[DFT (r2SCAN)] Pd4Pt3Ga (C2/m, monoclinic): heat of formation = -0.23 eV/atom